Calculated properties

Task: estimate the DFT (r2SCAN) result for Zn3Ge5Re4O6N10 [R3m].
Answer: ρ 8.67 g/cm^3, formation energy ΔE_cp relative to the most competing phases 40 meV atom⁻¹ and E_coh per atom 4.95 eV atom⁻¹

Q: What does DFT (r2SCAN) give for a (102̄)-oriented surface of monoclinic palladium platinum bismuth antimonide PdPtBi₂Sb₂ [P2₁, monoclinic]?
A: The work function φ is 4.2 eV.

Q: What does DFT (r2SCAN) give for a (0001)-oriented surface of hexagonal tantalum nitride Ta₅N₆ [P6₃/mcm, hexagonal]?
A: The work function φ is 3.8 eV.

Q: What does r2SCAN+U give for tetragonal yttrium titanium vanadium oxide Y₆TiV₅O₂₄ [I4̄m2, tetragonal]?
A: The E_f is -3.2 eV atom⁻¹.

Task: estimate the r2SCAN+rVV10 result for rhombohedral tin sesquiselenide [R3̄m, rhombohedral].
Answer: E_f -0.4 eV atom⁻¹

Task: estimate the DFT (r2SCAN) result for a (021)-oriented surface of monoclinic K₃Na₃Be₄Zn₂P₆ [C2/m, monoclinic].
Answer: surface energy per unit area 0.7 J m-2

Q: What does hybrid DFT (HSE06) give for rhombohedral Cu₃Al₄PS₆ [R3, rhombohedral]?
A: The calculated energy band gap is 3.0 eV.

Q: What does DFT (r2SCAN) give for a neutral magnesium vacancy in tetragonal barium magnesium silicide BaMgSi [P4/nmm, tetragonal]?
A: The net moment change per monovacancy (ΔM_vac) is 0.00 Bohr magnetons.

Task: estimate the DFT (r2SCAN) result for orthorhombic cerium boride CeB [Cmcm, orthorhombic].
Answer: maximum local magnetic moment 0.88 Bohr magnetons, μ_0M_s 0.00 T, absolute spin polarisation at the Fermi level 0.00 % and E(lowest non-FM order) − E(FM) -21 meV per magnetic atom

Task: estimate the r2SCAN+rVV10 result for RaHfN2 [P4/nmm].
Answer: average volume per atom 19 Å³ per atom

Q: What does DFT (r2SCAN) give for a (213̄0)-oriented surface of hexagonal manganese iron nitride Mn₂FeN₃ [P6₃/mmc, hexagonal]?
A: The surface energy per unit area is 1.2 J m-2.

Task: estimate the r2SCAN+rVV10 result for MoSi6PSe8S8 [P1] (remark: the magnetic order is undecided).
Answer: net magnetization 0.0 μ_B/atom